Computed values

- α-quartz SiO<sub>2</sub>(0001) with 9.7 geminal silanols per nm² after 6.3 OH per nm² were exchanged for Cl, one impact of a neutral 25 eV Ar atom, target at 0 K, bombarded at normal incidence, line of incidence 1.52 Å from Cl (0.7 Å above the surface) and 1.33 Å from O (2.2 Å deep), depth zero at the highest host atom, negative on the vacuum side: r²SCAN molecular dynamics (remark: one trajectory, not a mean) change in potential energy ΔU at t = 1.2 fs -0.01 eV, change in potential energy ΔU at t = 7.1 fs 0.04 eV, change in potential energy ΔU at t = 13 fs 0.57 eV, change in potential energy ΔU at t = 19 fs 2.85 eV, change in potential energy ΔU at t = 25.2 fs 5.89 eV, change in potential energy ΔU at t = 32.1 fs 5.37 eV